First-principles data

* CoPd6Zn [P4/mmm]: r²SCAN+rVV10 density of states within about 0.4 eV of the Fermi level 0.869 states/eV per atom, spin polarisation near the Fermi level -22.88 %, largest spin moment on one atom 2.300 μB
* Sr2RuRhSi2 [P-4m2], Ge_Si defect, 25% Ge-doped: HSE06 (remark: doubtful: it relaxed to a cell whose proportions differ from the given one's by over 8%) density of states within about 0.4 eV of the Fermi level 0.453 states/eV per atom
* Mg2PtGaO6 [R3], neutral V_O defect (site 2 of 2), 40 atoms per supercell: r2SCAN density of states within about 0.4 eV of the Fermi level 0.370 states/eV per atom
* CaLa2SbN [P4/mmm], neutral O_i defect, 30 atoms per supercell: r2SCAN density of states within about 0.4 eV of the Fermi level 0.605 states/eV per atom